1. Al(CH3CH(CH3)O)I2 fragment on the aluminum-terminated Al3Ti(110) surface: RPBE//rev-vdW-DF2 (remark: the same calculation in rev-vdW-DF2 missed its lab check on binding energies) G_ads (harmonic), 10 Pa, 200 °C -0.05 eV, G_ads (harmonic), 10 Pa, 300 °C 0.25 eV, G_ads (harmonic), 10 Pa, 400 °C 0.55 eV
2. CO(ads) on IrAl(110) with Al/Ir termination: RPBE//rev-vdW-DF2 (remark: the same calculation in rev-vdW-DF2 missed its lab check on binding energies) G_ads (harmonic), 10 Pa, 200 °C -0.68 eV, G_ads (harmonic), 10 Pa, 300 °C -0.45 eV, G_ads (harmonic), 10 Pa, 400 °C -0.22 eV
3. Hdmap adsorbed on Cu(111), Hdmap: 1-dimethylamino-2-propanol: rev-vdW-DF2 (remark: this method missed its lab check on binding energies) G_ads (harmonic), 10 Pa, 200 °C 0.53 eV, G_ads (harmonic), 10 Pa, 300 °C 0.80 eV, G_ads (harmonic), 10 Pa, 400 °C 1.06 eV
4. adsorbed AlCp(CH3CH(CH2)CH3)2 on the Al–Sc-terminated (111) surface of Al3Sc: optB88-vdW//rev-vdW-DF2 (remark: the same calculation in rev-vdW-DF2 missed its lab check on binding energies) G_ads (harmonic), 10 Pa, 200 °C -0.18 eV, G_ads (harmonic), 10 Pa, 300 °C 0.14 eV, G_ads (harmonic), 10 Pa, 400 °C 0.45 eV
5. WO2Br on W(110): r²SCAN+rVV10//rev-vdW-DF2 (remark: the same calculation in rev-vdW-DF2 missed its lab check on binding energies) G_ads (harmonic), 10 Pa, 200 °C -4.32 eV, G_ads (harmonic), 10 Pa, 300 °C -4.02 eV, G_ads (harmonic), 10 Pa, 400 °C -3.72 eV
6. AlH2F on Ir(111): rev-vdW-DF2 (remark: this method missed its lab check on binding energies; a bond is so stretched that an adsorbate may be little more than its pieces) G_ads (harmonic), 10 Pa, 200 °C -2.75 eV, G_ads (harmonic), 10 Pa, 300 °C -2.50 eV, G_ads (harmonic), 10 Pa, 400 °C -2.25 eV
7. SiBrI3 adsorbed on Si-terminated t-MoSi2(112): r²SCAN+rVV10//rev-vdW-DF2 (remark: the same calculation in rev-vdW-DF2 missed its lab check on binding energies) G_ads (harmonic), 10 Pa, 200 °C 0.54 eV, G_ads (harmonic), 10 Pa, 300 °C 0.80 eV, G_ads (harmonic), 10 Pa, 400 °C 1.07 eV
8. MoOCl4 adsorbate on the mixed molybdenum/nitrogen termination of beta-Mo2N(001): rev-vdW-DF2 (remark: this method missed its lab check on binding energies; some starts fell apart, so it may be short-lived) G_ads (harmonic), 10 Pa, 200 °C -4.83 eV, G_ads (harmonic), 10 Pa, 300 °C -4.53 eV, G_ads (harmonic), 10 Pa, 400 °C -4.24 eV